platinum (Pt) in #225, rhodium on the platinum sublattice at the γus configuration for (111) slip by 1/6[11-2] by r2SCAN (remark: this method probably overstates the magnetism) => magnetic moment of Rh at the site nearest the fault plane 0.82 μB, local magnetic moment on Rh in the bulk-like region away from the fault 0.68 μB
freestanding (-111)-oriented monoclinic Hf0.5Zr0.5O2 (P21/c) thin film with a thickness of 6 cation layers, Hf and Zr in alternate planes, with 2 H2O taken up on each face, doped with 1 Ge for Hf per 44 Å² cell, dopants in the middle layers by r2SCAN on r2SCAN+rVV10 geometries (remark: not checked against measurements) => reaction energy for Ge doping that consumes rutile GeO2 and yields monoclinic HfO2 1.124 eV per Ge
HfO2 in Pca21, N on O's site next to Sc on Hf's site, charge +1, spin 1/2, on the O site with 3 Hf at a mean 2.10 Å, about C1 symmetry, nucleus: O with 4 Hf at 2.12 to 2.29 Å, 2.5 Å from the atom with the most spin by r2SCAN on HSE06 geometries (remark: the electron may be partly the host's own; in a test radical the isotropic part was over 25% off the all-electron value) => isotropic hyperfine parameter a for ¹⁷O -7.32 MHz, uniaxial hyperfine constant b of the oxygen-17 nucleus (A∥ = a + 2b) -3.34 MHz
excess Rh atom in non-crystalline La2Si2O7, charge q = +3, EF − E_VBM = Eg/2, mean of the per-cell minimum-energy sites by DD-PBE0 on r2SCAN geometries (remark: not checked against measurements; a learned potential made the glass) => solution energy relative to a free Rh atom -1.44 eV
restructured bare (0001) surface of β-Si3N4 following adsorption of 9.3 hydrogen atoms per square nanometer, periodic surface cell, 1.50 nm² in area by r2SCAN+rVV10 (remark: a rebuilt layer, which a real surface needn't reach; from a provisional projection) => mean H-N ICOHP for added H bonded to 1 N -8.71 eV, mean hydrogen–nitrogen bond order (ICOBI) for added hydrogen bound to 1 N 0.86
fluorinated MgO(111), with 13.1 F per nm², reaction Mg(CH3)2* → Mg vacancy + Mg(CH3)2(g) at a top Mg atom (originally bonded to 3 O and 3 F), 1.22 nm² cell by ωB97M-V//r2SCAN+rVV10 (remark: not checked against measurements) => energy change on desorption of the etch product 4.79 eV
pristine Ir(111), ordered monolayer of the carboxylic acid C12H24O3 (R-COOH → RCOO* + ½ H2, R = 11-hydroxyundecyl), 1-molecule cell, 5.24 molecules/nm² by rev-vdW-DF2 => number of tail bonds in the gauche conformation 0 per cell, average number of bonds between adsorbate and surface, Nb 2 per molecule, average distance from the adsorbate's O to the surface Ir atoms it is bonded to 2.12 angstrom
cobalt disilicide (CoSi2) in #225, lanthanum on the cobalt site by optB86b-vdW on r2SCAN geometries (remark: not checked against measurements) => La impurity formation energy, referenced to bulk La and bulk Co 4.92 eV
O vacancy in amorphous Ga–Zn–O with a cation ratio Ga:Zn of 1:5 by HSE06 (remark: a learned potential made the glass; not checked against measurements) => standard deviation among samples of the long-range migration barrier measured from the deepest site, charge +2 0.12 eV
zinc-blende gallium monophosphide, complex of nitrogen on the phosphorus site and a phosphorus monovacancy, in the q = -1 charge state by r2SCAN => Ga Bader charge (one atom, 5.7 Å from the defect center) 0.79 e, P Bader charge (one atom, 5.8 Å from the defect center) -0.80 e, Ga Bader charge (one atom, 6.4 Å from the defect center) 0.79 e
cubic boron monoarsenide in #216, complex of antisite arsenic on the boron sublattice and beryllium on the boron site, charge +1, atom: B with 4 As at 2.05 to 2.07 Å, 3.5 Å from the defect by HSE06 ΔSCF on r2SCAN geometries (remark: such values missed their lab check, which had only other elements; one k-point can split like atoms by about 0.3 eV) => EB(B 1s) − EB(B 1s, perfect crystal) 0.59 eV
niobium monophosphide (NbP) in #109, isolated 0.67 nm thick (100) slab, 4 atomic layers thick, top surface covered by an ordered chlorine overlayer at 2.6 atoms nm⁻², T = 300 K, current ∥ [001] by RPBE on rescaled r2SCAN geometries (remark: not checked against measurements) => ballistic conductance per unit width at E − EF = -0.2 eV 1.01 G₀/nm, ballistic conductance per unit width at E − EF = -0.1 eV 1.71 G₀/nm, ballistic conductance per unit width at E − EF = +0.1 eV 1.82 G₀/nm, ballistic conductance per unit width at E − EF = +0.2 eV 1.52 G₀/nm